hexagonal CrNiGe (space group P63/mmc) / mBEEF (remark: not the ground state) / density of states within about 0.2 eV of the Fermi energy: 0.423 states/eV per atom / spin polarization P close to the Fermi level: 21.31 % / largest atomic spin magnetic moment: 3.302 μB
orthorhombic iridium(IV) fluoride (IrF4) (space group Fdd2), at 5 GPa / HSE12s / net magnetic moment μ: 0.2 μB/atom